IrHCl4 (C2/c) was studied in r²SCAN+rVV10, where its mean net atomic charge of Ir from Bader analysis equals 1.04 e, its mean net atomic charge of H from Bader analysis equals 0.42 e and its mean net atomic charge of Cl from Bader analysis equals -0.36 e.
ordered CuAlSe0.5S1.5 (C2) was studied in DFT (r2SCAN), where its mean net atomic charge of Cu from Bader analysis equals 0.50 e, its mean net atomic charge of Al from Bader analysis equals 2.31 e, its mean net atomic charge of Se from Bader analysis equals -1.33 e and its mean net atomic charge of S from Bader analysis equals -1.43 e.
Within r²SCAN+U, Cs2UI4Cl2 (C2/m) is found to have an electron DOS mass mde of 9.1 m_e, a conduction band effective density of states Nc at 300 K of 6.9e+20 cm^-3, an E(next same-spin CB) − E(lowest CB) of 0.00 eV, an exchange splitting between the conduction band minima of the two spin channels of 0.96 eV, a mh of 2.0 m_e and a density of states effective mass of holes of 1.2 m_e.
Tb(SO4)F·H2O (P21/c) was studied in DFT (r2SCAN), where its ratio of bulk modulus to shear modulus equals 1.74, its longitudinal wave velocity equals 4.91 km s⁻¹, its speed of sound (transverse waves) equals 2.80 km s⁻¹, its average speed of sound equals 3.11 km s⁻¹, its Debye characteristic temperature equals 423 K and its theoretical minimum κL equals 1.2 W/m·K.
Within DFT (r2SCAN), VNi9Sn2 (P4/mmm) is found to have a shear modulus of 91.4 GPa, a modulus of elasticity in tension of 238 GPa, a Poisson coefficient of 0.30, a mass density of 9.44 g cm⁻³, a bulk modulus B of 201 GPa and an elastic anisotropy (universal index) of 0.37.
Sr2SiF8 (C2/m) was studied in DFT (r2SCAN), where its electron effective mass equals 0.58 m_e.
Sr3CaY3Te8 (R-3m) was studied in r²SCAN+rVV10, where its unscreened plasma frequency equals 2.23 eV, its r.m.s. Fermi speed equals 5.26 ×10⁵ m/s, its resistivity–mean free path product (ρλ) equals 52.3 ×10⁻¹⁶ Ω m², its ħω_p,min equals 2.12 eV, its max. plasma freq. equals 2.29 eV and its ρλ along the most favorable axis equals 50.5 ×10⁻¹⁶ Ω m².
Within r²SCAN+U, PbBi2NiO6 (R3) is found to have an average volume per atom of 13.9 Å³/atom.
Within r²SCAN+rVV10, Cs2CaYbP2 (P-4m2) is found to have a N(EF) of 0.34 per eV per atom.
C14H10N4 (P-1) was studied in r²SCAN+rVV10, where its shortest C–H bond length equals 1.08 Å, its shortest C–N bond length equals 1.33 Å and its NN C–C separation equals 1.39 Å.
Within r²SCAN with spin–orbit coupling, In3Te3I (Pnma) is found to have a spin-orbit-induced spin splitting in the valence band of 0.00 meV, a linear spin-splitting coefficient for holes of 0.00 eV Å, a conduction-band spin splitting of 0.00 meV and a spin-splitting coefficient αCB of 0.00 eV Å.
Within DFT (r2SCAN), Cr2ZrO8 (Pmn21) is found to have an a-axis hole effective mass of 3.4 m_e, a hole effective mass along the c axis of 6.3 m_e and a b-axis hole effective mass of 9.6 m_e.
Within DFT (r2SCAN), Nb3MoIr4 (Pmmm) is found to have an average QTAIM atomic volume of Nb of 12.4 Å^3, an average QTAIM atomic volume of Mo of 13.3 Å^3 and an average QTAIM atomic volume of Ir of 18.5 Å^3.
AuAsTe2 (P4/mmm) was studied in r²SCAN+rVV10, where its Te 5s orbital occupancy per atom equals 1.9, its occupied Te 5s band center relative to the Fermi level equals -11.75 eV, its Te 5p orbital occupancy per atom equals 4.1 and its occupied Te 5p band center relative to the Fermi level equals -3.75 eV.
Within DFT (r2SCAN), ScPd5As (P4/mmm) is found to have a second-order elastic constant C11 of 224 GPa, a second-order elastic constant C12 of 135 GPa, a second-order elastic constant C13 of 120 GPa, a second-order elastic constant C33 of 236 GPa, a second-order elastic constant C44 of 66.9 GPa and a second-order elastic constant C66 of 74.0 GPa.
CaRhSi4 (C2/m) was studied in DFT (r2SCAN), where its ε1 at 633 nm equals 3.5 and its Im(ε) at 633 nm equals 24.